| Formula | Symmetry | System | Theory | Remark | Result |
|---|---|---|---|---|---|
| Ti4TaAl5 | P4/mmm | - | WC | doubtful: it includes the strain energy of another functional's geometry | energy of formation -0.4 eV/atom |
| BaGe6 | Cmcm | - | r2SCAN meta-GGA | - | energy of formation -0.2 eV/atom |
| MoNO2Sr | P4/mmm | - | PET-OMAD-S (machine-learned potential) | - | lowest optical phonon at the zone centre (negative if imaginary) 127.9 cm⁻¹ |
| β-Cr2N | - | - | WC | - | density of states within about 0.2 eV of the Fermi level 1.031 states/eV per atom |
| Al3As4In3P2 | P3m1 | -1.5% (0001) biaxial strain | GGA-PBEsol | - | volume 24 Å³/atom |
| Mo4Fe | I4/m | - | PET-OMat-S (machine-learned potential) | - | energy of formation 0.1 eV/atom |
| TaNb3Ni2Si4 | Cm | - | r2SCAN+rVV10 | doubtful: it includes the strain energy of another functional's geometry | energy of formation -0.8 eV/atom |
| As4HgMgPb2 | I-4 | +1% (001) biaxial strain | MACE-MPA-0+D3(BJ) (machine-learned potential) | - | volume 29 Å³/atom |